pristine Cu(111), reaction benzotriazole → C6H4N3* + H* (by N-H scission), 0.88 nm² cell; RPBE//r²SCAN+rVV10 (remark: r2SCAN+rVV10 missed its lab check on barriers); reaction barrier from the adsorbed state: 1.03 eV; energy of the transition state with respect to the separated reactants: 1.50 eV
amorphous HfO₂ with 6.7 OH/nm², reaction O-H* + AlEt3 → O-AlEt2* + C2H6 (first ligand exchange), 1.19 nm² cell; HSE06-D3(BJ)//r²SCAN+rVV10 (remark: r2SCAN+rVV10 missed its lab check on barriers; one patch of a glass that a learned potential made); energy barrier measured from the adsorbed state: 0.57 eV; E_TS − E(separated reactants): -1.57 eV; ΔE‡_rev (adsorbed products): 2.20 eV
β-Si₃N₄(0001) with 6.0 surface NH₂ and 6.0 surface NH species per square nanometre, reaction N-H* + SiPh(OMe)3 → N-SiPh(OMe)2* + MeOH (first ligand exchange), 1.50 nm² cell; rev-vdW-DF2//r²SCAN+rVV10 (remark: r2SCAN+rVV10 missed its lab check on barriers; a higher saddle may lie on the way); energy barrier measured from the adsorbed state: 1.08 eV; E_TS − E(separated reactants): 0.41 eV; ΔE‡_rev (adsorbed products): 0.93 eV; maximum uphill energy along the full pathway through desorption, from any state to any later one: 1.08 eV
clean AlAs(110) surface, reaction P (adatom) + As (top layer) → P (top layer) + As (adatom) (an adatom's exchange into the top layer), 1.36 nm² cell; rev-vdW-DF2//r²SCAN+rVV10 (remark: not checked against measurements; a lower path may exist); activation barrier: 0.75 eV; energy barrier of the reverse step: 0.91 eV
amorphous SiO₂ with 4.1 × 10¹⁴ Si-CH₃ groups/cm², etch step (*O)3Si(CH3) + HF(g) + NH3(g) → (*O)2SiF(CH3) + *OH + NH3(g) (HF breaking the Si-O back bond, with NH3 as the proton's relay), at the Si that starts bonded to O at 1.62, O at 1.64, O at 1.67 and C at 1.85 Å, whose 1.62 Å bond breaks, 1.45 nm² cell; HSE06-D3(BJ)//r²SCAN+rVV10 (remark: r2SCAN+rVV10 missed its lab check on barriers; may include the release of crowding strain; one patch of a glass that a learned potential made; one site of one small amorphous model); activation energy E_a with respect to the adsorbed reactant state: 0.72 eV; energy of the transition state with respect to the infinitely separated reactants: -0.35 eV; ΔE‡_rev (adsorbed products → TS): 0.25 eV
Si(111) with a monolayer of F (one on each outermost Si atom), etch step (*Si)3SiF + HCl(g) → (*Si)2SiClF + *SiH (HCl breaking the Si-Si back bond), 1.15 nm² cell; r²SCAN+rVV10 (remark: this method missed its lab check on barriers); activation energy E_a with respect to the adsorbed reactant state: 1.76 eV; energy of the transition state with respect to the infinitely separated reactants: 1.65 eV; E_a (reverse): 1.82 eV; overall activation barrier ΔE‡ (largest uphill difference between any state and a subsequent one): 1.76 eV
pristine W(110), reaction Si(nPr)Cl3 → SiC3H7Cl* + Cl* + Cl* (in which further bonds part too; Si(nPr)Cl3 = trichloro(propyl)silane), 1.13 nm² cell; rev-vdW-DF2//r²SCAN+rVV10 (remark: r2SCAN+rVV10 missed its lab check on barriers; a lower path may exist); reaction barrier from the adsorbed state: 0.35 eV; energy of the transition state with respect to the separated reactants: -0.47 eV
fluorinated β-Ga₂O₃ (010) surface with an F coverage of 11.6 nm⁻², ligand transfer F* + AlCl3 → Cl* + AlFCl2, which hands Cl to a top Ga atom (originally bonded to 3 F and 2 O), 1.37 nm² cell; RPBE//r²SCAN+rVV10 (remark: r2SCAN+rVV10 missed its lab check on barriers; a higher saddle may lie on the way; the surface is metastable, as it has a lower form); energy barrier from the adsorbed state: 1.03 eV; E_TS − E_separated reactants: -0.03 eV; barrier for the reverse step, starting from the adsorbed products: 0.66 eV; effective activation energy E_a,eff (largest uphill climb from any state to a later one, desorption included): 1.03 eV
pristine Ru(0001), reaction phenol → C6H5O* + H* (by C-H scission), 1.01 nm² cell; rev-vdW-DF2//r²SCAN+rVV10 (remark: r2SCAN+rVV10 missed its lab check on barriers); reaction barrier from the adsorbed state: 0.83 eV; energy of the transition state with respect to the separated reactants: -1.65 eV
β-ZrF4(100), ligand transfer F* + SiHCl(CH3)2 → Cl* + SiHF(CH3)2, which hands Cl to a top Zr atom (originally bonded to 6 F), 1.54 nm² cell; RPBE//r²SCAN+rVV10 (remark: r2SCAN+rVV10 missed its lab check on barriers); energy barrier from the adsorbed state: 0.79 eV; E_TS − E_separated reactants: 1.10 eV; barrier for the reverse step, starting from the adsorbed products: 0.71 eV; effective activation energy E_a,eff (largest uphill climb from any state to a later one, desorption included): 1.10 eV
NiAl(110) with a terrace F coverage of 4.3 nm⁻², etch step *AlF2 + *F → AlF3(g) (the Al is an adatom, and takes F from the terrace), 0.92 nm² cell; r²SCAN+rVV10 (remark: not checked against measurements; the saddle may be that of another motion); activation barrier: 0.05 eV; barrier for the reverse step, starting from the adsorbed products: 0.80 eV; effective activation energy E_a,eff (largest uphill climb from any state to a later one, desorption included): 2.19 eV
bare TiN(100) surface, reaction SiMe3(NHSiMe3) → hmds* + H* (by N-H scission, with the H going to the surface's N; SiMe3(NHSiMe3) = hexamethyldisilazane), 1.16 nm² cell; RPBE//r²SCAN+rVV10 (remark: r2SCAN+rVV10 missed its lab check on barriers); reaction barrier from the adsorbed state: 1.45 eV; energy of the transition state with respect to the separated reactants: 2.25 eV
amorphous Al2O3 with 7.2 OH per nm², reaction [C6H5N]H* + Ru(EtCp)2 → [C6H5N]Ru(EtCp)* + EtCpH (Ru(EtCp)2 = bis(ethylcyclopentadienyl)ruthenium) at a full inhibitor layer of aniline (bound by aniline + OH* → C6H6N* + H2O; 4.5 per nm²), less one molecule per cell,, 1.11 nm² cell; ωB97M-V//r²SCAN+rVV10 (remark: not checked against measurements; a higher saddle may lie on the way; crowded by its periodic images; one patch of a glass that a learned potential made; the slab has a lower form); reaction barrier from the adsorbed state: 4.12 eV
pristine Mo(110), reaction SiH2(NEt2)2 → C8H21N2Si* + H* (by C-H scission; SiH2(NEt2)2 = bis(diethylamino)silane), 1.12 nm² cell; rev-vdW-DF2//r²SCAN+rVV10 (remark: r2SCAN+rVV10 missed its lab check on barriers; crowded by its periodic images); reaction barrier from the adsorbed state: 0.66 eV
H-terminated Ge(111), reaction Ge2H6(g) + H* → GeH3* + GeH4(g) (exchange with a surface group; the molecule's Ge atom gives one of its own H atoms to the leaving group, and takes the surface's) at a surface Ge atom, 1.25 nm² cell; rev-vdW-DF2//r²SCAN+rVV10 (remark: not checked against measurements; the saddle covers only part of the step); energy barrier measured from the adsorbed state: 1.34 eV; E_TS − E(separated reactants): 1.13 eV; ΔE‡_rev (adsorbed products): 1.56 eV; maximum uphill energy along the full pathway through desorption, from any state to any later one: 1.34 eV
Cu₂O(100) slab with 5.6 bridge-bonded OH per nm² (native Cu oxide model), reaction C2H5O* → C2H4 + OH* at a full inhibitor layer of ethanol (bound by EtOH + OH* → C2H5O* + H2O; 5.6 per nm²), 1.43 nm² cell; r²SCAN+rVV10 (remark: this method missed its lab check on layers' densities and losses); activation energy: 2.42 eV; reaction energy to the adsorbed products: 0.67 eV; ΔE_rxn (separated products): 0.98 eV; gaseous product desorption energy: 0.32 eV
stepped (0001̄) surface of 4H-SiC (bilayer step height), all other surface sites capped by H, reaction SiHCl3(g) → SiCl3* + H* (dissociative adsorption) at two neighbouring atoms of a step's edge (bare Si and bare Si), 2.62 nm² cell; r²SCAN+rVV10 (remark: this method missed its lab check on barriers; a barrierless path may exist; a spin crossing wasn't calculated; a structure isn't fully relaxed; its electronic state is in doubt); energy barrier measured from the adsorbed state: 0.05 eV; E_TS − E(separated reactants): -0.35 eV; energy barrier of the reverse step: 2.67 eV; E_a,overall (largest energy increase from any state to a later one): 0.05 eV
hydroxylated monoclinic-phase ZrO₂ (001), bridging OH site density 7.5 per nm², reaction O-H* + SiMe3(NMe2) → O-SiMe3* + HNMe2 (first ligand exchange), 1.07 nm² cell; r²SCAN+rVV10 (remark: this method missed its lab check on barriers); energy barrier measured from the adsorbed state: 0.68 eV; E_TS − E(separated reactants): -0.27 eV; ΔE‡_rev (adsorbed products): 1.21 eV; maximum uphill energy along the full pathway through desorption, from any state to any later one: 0.68 eV
amorphous TiO₂ with 4.1 OH/nm², reaction O-H* + Mo(cht)(CO)3 → O-Mo(CO)3(cht·H)* (Mo(cht)(CO)3 = tricarbonyl(cycloheptatriene)molybdenum), 1.46 nm² cell; HSE06-D3(BJ)//r²SCAN+rVV10 (remark: r2SCAN+rVV10 missed its lab check on barriers; one patch of a glass that a learned potential made); reaction barrier from the adsorbed state: 0.98 eV; energy of the transition state with respect to the separated reactants: -0.27 eV
amorphous La2Si2O7, reaction Si-O + H2O → Si-OH + H-O of one molecule with one Si-O bond, mean over 3 typical bonds; r²SCAN on r²SCAN+rVV10 geometries (remark: barely checked against measurements; a learned potential made the glass; probably about 0.2 eV too low, to judge by coupled cluster on molecules; the search is unsure in glasses with a metal; at some sites the attacked bond doesn't fully break; a higher saddle may lie on the way; at some sites a higher saddle may lie on the way; at some sites it includes the molecule's move from another atom, where it may react more easily); reaction barrier measured from the molecule's most stable state beside the bond: 1.36 eV
Si₀.₅Ge₀.₅(100)-(2×1) slab whose dimer atoms each carry one H, reaction Si-H* + ZrCl4 → Si-ZrCl3* + HCl (ligand exchange on a hydrogen-ended surface), 1.22 nm² cell; RPBE//r²SCAN+rVV10 (remark: not checked against measurements; one random arrangement of the alloy); energy barrier measured from the adsorbed state: 1.65 eV; E_TS − E(separated reactants): 2.13 eV; ΔE‡_rev (adsorbed products): 0.21 eV; maximum uphill energy along the full pathway through desorption, from any state to any later one: 2.13 eV
2×1 reconstruction of the clean Si(001) surface, reaction BH3(g) → BH2* + H* (dissociative adsorption; BH2 goes to the As atom and H to the Si atom) at the two atoms of one dimer (bare Si and bare As), 2.36 nm² cell; rev-vdW-DF2//r²SCAN+rVV10 (remark: r2SCAN+rVV10 missed its lab check on barriers; a barrierless path may exist; a higher saddle may lie on the way; the adsorbed state is at another site; the saddle may be that of another motion); energy barrier measured from the adsorbed state: 1.05 eV
hydrogenated amorphous carbon (a-C:H) with 36% H (modelled as C96H54), reaction C=C + H2O → C(OH)-CH of one molecule with one C=C bond, at the bond with the lowest transition state found; rev-vdW-DF2 on r²SCAN+rVV10 geometries (remark: barely checked against measurements; the glass is a bond-switching model; probably about 0.2 eV too low, to judge by coupled cluster on molecules); reaction barrier measured from the molecule's most stable state beside the bond: 1.69 eV